Computed values

P in the Σ7 (0001) twist grain boundary of HCP Ru, Ru-site substitution at the loosest site, GB area per solute 1.33 nm²
functional: r2SCAN
remark: this method missed its lab check
segregation energy from a substitutional site in bulk Ru (negative if bound): -1.13 eV